Calculated properties

## zircon-type ZrSiO4, substitutional B impurity at the Zr site (BZr)
DD-RSH-CAM results
remark: this method missed its lab check
(+2/+3) defect level above the top of the valence band: 1.36 eV
(+2/+3) defect level below the bottom of the conduction band: 6.64 eV